formula & case & functional & remark & difference in zero-point energy between the transition state and the adsorbed state (TS minus adsorbed) [eV] & zero-point contribution to the energy of the transition state above the separated reactants [eV] \\
\hline
hydroxylated α-quartz SiO$_2$(0001) surface with a geminal silanol density of 9.7 OH/nm² & etch step (*O)2SiF(OH) + HF(g) + HF(g) → (*O)SiF2(OH) + *OH + HF(g) (HF breaking the Si-O back bond, with a second HF as the proton's relay), simulation cell with a 1.44 nm² cross-section parallel to the surface & r2SCAN+rVV10 & the saddle may be that of another motion & 0.00 & 0.17 \\